1. gaseous Y(NH2)(NEtMe)2, name: amidobis(ethylmethylamido)yttrium: G0W0@ωB97X-D3(BJ)//ωB97X-D3(BJ) (remark: not checked against measurements) binding energy of occupied level 19, counted from the highest, with levels of like energy grouped 24.5 eV, binding energy of occupied level 20, counted from the highest, with levels of like energy grouped 26.5 eV, binding energy of occupied level 21, counted from the highest, with levels of like energy grouped 31.2 eV
2. 3R-molybdenum disulfide [No. 160], Ca_Mo, chemical potentials referenced to the elemental phases: r²SCAN+rVV10 with HSE06 band edges (remark: not checked against measurements) formation energy with the Fermi level at midgap 2.56 eV, equilibrium charge state for a mid-gap Fermi level -1 e
3. 3C-SiC [F-43m], interstitial Au: DD-RSH-CAM (remark: the guest may have taken a host atom's site) dNN(Au–C) at q = +3 2.06 Å, dNN(Au–C) at q = +2 2.06 Å
4. MgZn3Se4 [No. 215], Pt_Zn, ordered alloy, at the chemical-potential limit that minimizes the defect formation energy, μ_Pt = -0.21 eV and μ_Zn = -1.12 eV referenced to the elements: r²SCAN with HSE06 band edges (remark: an unsure finite-size correction; not checked against measurements) formation energy in the +3 charge state with the Fermi level at the valence band maximum 1.79 eV
5. amorphous In-Ga-Zn oxide (In:Ga:Zn = 2:1:1), O atom (bonded to 2 In and 1 Ga; to 3 In and 1 Ga without the defect; 2.70 Å from the defect) at an O vacancy holding two H (charge 0; as two H on metals; the missing O was bonded to 3 In; nearest metals In at 1.9 Å, In at 2.1 Å, In at 2.3 Å, In at 3.1 Å and Ga at 3.4 Å): HSE06 on r²SCAN geometries (remark: such values missed their lab check; a learned potential made the glass) ¹⁷O quadrupole coupling C_Q (eQV_zz/h) 4.01 MHz
6. Si dangling bond back-bonded to three Si atoms near the Al2O3/Si(001) interface, 0.9 Å into the Si from interface 1, the upper (001) face of Si against Al2O3, total charge 0, reaction: Si-H + NH3 → Si-NH2 + H2: HISS (remark: one path at one site in one model; an end point may not be fully relaxed; more than one step, with one saddle converged; not checked against measurements) activation energy of the reverse reaction 1.64 eV
7. gaseous RuBr3, name: ruthenium tribromide: G0W0@ωB97X-D3(BJ)//ωB97X-D3(BJ) (remark: not checked against measurements) binding energy of occupied level 1, counted from the highest, with levels of like energy grouped 9.5 eV, binding energy of occupied level 2, counted from the highest, with levels of like energy grouped 9.7 eV, binding energy of occupied level 3, counted from the highest, with levels of like energy grouped 10.1 eV, binding energy of occupied level 4, counted from the highest, with levels of like energy grouped 10.4 eV, binding energy of occupied level 5, counted from the highest, with levels of like energy grouped 10.4 eV, binding energy of occupied level 6, counted from the highest, with levels of like energy grouped 10.5 eV
8. PtSi (platinum silicide) [No. 62], MnP structure with b < a < c, under uniaxial tensile stress in the [001] direction: r2SCAN meta-GGA (remark: this method missed its lab check; in r2SCAN the structure is unstable, or nearly so, even before it's strained; earlier instabilities weren't tested) ideal strength in tension (first peak of the true stress vs. strain curve) 16.3 GPa
9. ferroelectric strontium bismuth tantalate, Mg_i: DD-RSH-CAM (remark: a further charge may be stable; a lower state may be missing; this method missed its lab check) most positive thermodynamically stable charge state 2 e, q_min (lowest stable charge state) 0.00 e
10. wurtzite gallium nitride [No. 186], F_i-P_N pair, net spin moment: 0 μB for charge +3, 1 μB for charge +2, metastable defect configuration for charge +2: HISS (remark: it has rearranged away from the named sites; one charge is never the lowest (negative U); such values missed their lab check) vertical optical ionization energy, electron to the conduction band, initial charge state +2 2.53 eV, vertical PL energy, valence band hole captured by the defect at q = +2 1.53 eV
11. HfZrO4 [Pc], W on Hf's site, polar orthorhombic phase, Hf and Zr in alternate (001) planes, charge -1, spin 3/2, about C1 symmetry, nucleus: Zr with 7 O at 2.05 to 2.24 Å, 3.41 Å from the atom with the most spin: HSE06 hybrid DFT ∫(ρ↑ − ρ↓) dV over the atom's Voronoi cell 0.008 electrons, s-orbital spin population in the atom's PAW sphere 0.003 electrons, d-orbital spin population in the atom's PAW sphere 0.005 electrons
12. 6-cation-layer rutile (P42/mnm) GeO2(100) slab in vacuum, 2×2 supercell, 3 H2O adsorbed on each surface per 51 Å² cell: one-shot HSE06 on r²SCAN+rVV10 orbitals and geometries (remark: not checked against measurements; sensitive to the arrangement of H; the k-mesh can miss a band edge) EA (bulk band edge, mean of both faces) 4.00 eV
13. HfB2 (hafnium diboride) [No. 191], migration of the Cl interstitial, ∥ [001] (fastest axis), P_Cl2 = 1 bar, hypothetical dilute solid solution with no compound formed: PBEsol + harmonic transition-state theory on rescaled r²SCAN geometries and vibrations (remark: not checked against measurements) base-10 logarithm of the permeability in atoms per meter per second at 100 °C -156.5, base-10 logarithm of the permeability in atoms per meter per second at 400 °C -78.8, base-10 logarithm of the permeability in atoms per meter per second at 800 °C -42.8
14. bare θ-TaN(0001), ending in Ta, surface Ta atom (bonded to 3 N, and to 2 F of the adsorbate; 0.1 Å above the adsorbate-free surface's top heavy atom) beside reacted MoF6 (split into F4Mo (on Ta) and 2 × F (on Ta)), at a coverage of 1.12/nm²: PBEsol ΔSCF on r²SCAN+rVV10 geometries (remark: its lab check passed, but had no case like this; the surface is metastable, as it has a lower form; its calibration, in a metal, may not carry over; other products may be lower) Ta 4f7/2 binding energy (referenced to the Fermi level, calibrated to one measured line) 23.19 eV
15. monoclinic HfO2 [P21/c], C on O's site next to Sc on Hf's site, charge +2, spin 1/2, on the O site with 3 Hf at a mean 2.08 Å, about C1 symmetry, nucleus: Hf with 7 O at 2.07 to 2.21 Å, 2.9 Å from the atom with the most spin: PBEsol on HSE06 geometries ∫(ρ↑ − ρ↓) dV over the atom's Voronoi cell 0.013 electrons
16. amorphous InGaZnO4 quenched at 270 K/ps, O atom (bonded to 1 In, 1 Ga and 2 Zn; 3.76 Å from the defect) at interstitial H (charge +1; as a hydroxyl; nearest metals Ga at 2.4 Å, Zn at 2.5 Å, Ga at 3.2 Å, Ga at 3.3 Å and In at 3.4 Å): r2SCAN meta-GGA (remark: such values missed their lab check; a learned potential made the glass) ¹⁷O quadrupole coupling C_Q (eQV_zz/h) 2.59 MHz, asymmetry parameter of the nuclear quadrupole interaction 0.16